First-principles data

With r2SCAN, we obtain for SmTc2Si2 (I4/mmm) (spin polarisation off) a shear modulus of 33.2 GPa and a Young's modulus of 92.6 GPa. With r2SCAN, we obtain for Ti4MnCo3 (Im-3m) a net moment of 0.25 μB per atom. Calculations on SnSiSe3 (Cc) with HSE06 yield a computed least direct gap of 1.47 eV and a computed band gap with spin-orbit coupling of 1.29 eV. With r2SCAN, we obtain for Tl2InTaS5 (P-1) an energy of formation of -0.80 eV per atom.